- Hf4PtGa (I422): MS-B86bl (remark: doubtful: it includes the strain energy of another functional's geometry) ΔH_f -0.60 eV per atom
- Ir4AgCu (Amm2): SOGGA (remark: doubtful: it includes the strain energy of another functional's geometry) ΔH_f 0.35 eV per atom
- orthorhombic Ti2P (Pnma): PBEsol ΔH_f -1.17 eV per atom
- hexagonal MnFe (P6mm): rev-vdW-DF2 (remark: doubtful: it includes the strain energy of another functional's geometry) ΔH_f 0.48 eV per atom
- cubic LiMgPtAs (F-43m): PBEsol ΔH_f -0.59 eV per atom
- trigonal Fe2Co3Pt (P-3m1): r²SCAN+rVV10 (remark: doubtful: it includes the strain energy of another functional's geometry) ΔH_f -0.13 eV per atom
- LiLaTi2O6 (R3): RPA@r²SCAN ΔH_f -3.22 eV per atom
- orthorhombic Y2ScIrGa3Sn2 (Amm2): HSE06 ΔH_f -0.82 eV per atom
- CsRbPdSi2 (P3m1): SevenNet-0 (machine-learned potential) ΔH_f 0.09 eV per atom
- tetragonal BeNi2Si (P4/mmm): LDA ΔH_f -0.52 eV per atom
- rhombohedral RhCo2CuAl4 (R-3m): PET-OMat-S (machine-learned potential) ΔH_f -0.59 eV per atom
- trigonal Hf3VS2Se6 (P3m1): LDA (remark: doubtful: it includes the strain energy of another functional's geometry) ΔH_f -1.26 eV per atom